Computed values

Calculations on RbYSe2 (P63/mmc) with hybrid DFT (HSE06) yield a calculated band gap of 2.8 eV.

With r²SCAN+rVV10, we obtain for Y6NiBi2 (P-62m, hexagonal) a net moment of 0.5 μB/atom.

With hybrid DFT (HSE06), we obtain for CuPtO2 (Pmmm, orthorhombic) a calculated band gap of 0.0 eV.

With r²SCAN+rVV10, we obtain for MnIrTe4 (P2/m) a log moment slope with log volume of 0.74 and a hydrostatic bulk modulus of 44.1 GPa.

With r²SCAN+U, we obtain for CuFe2O2(PO4)2 (P21/c, monoclinic) an electrons per atom (filled shells, Cu 3d) of 9.0, a band centre from the Fermi level (filled shells, Cu 3d) of -2.76 eV, an electrons per atom (filled shells, Fe 3d) of 5.6, a band centre from the Fermi level (filled shells, Fe 3d) of -5.79 eV, an electrons per atom (filled shells, P 3p) of 1.0 and a band centre from the Fermi level (filled shells, P 3p) of -5.31 eV.

Calculations on BaLaTi2O5 (P4/mmm, tetragonal) with r²SCAN+U yield an energy of formation of -3.2 eV/atom.

Calculations on Pd2Ge3 (Pnma, orthorhombic) with DFT (r2SCAN) yield a unscreened plasma energy of free electrons of 3.75 eV, a least unscreened plasma energy over polarisations of 1.90 eV, a lowest plasmon of 17.39 eV, a sunlight absorbed by an opaque piece of 38 %, a daylight through a 10 nm film of 17 % and a width of hyperbolic range of 0.00 eV.

With r²SCAN+rVV10, we obtain for C10H14B2CdCl4N2O4 (P-1, triclinic) a nearest neighbours (Cd–Cl) of 2.57 Å.